{"compound": "Ge4TeSSe6", "space_group": "P3m1, #156", "method": "DFT-HSE06", "remark": "doubtful: it includes the strain energy of another functional's geometry", "E_mix (ref. Ge2SSe3 and Ge2TeSe3, both P-3m1) [meV atom⁻¹]": -9.660}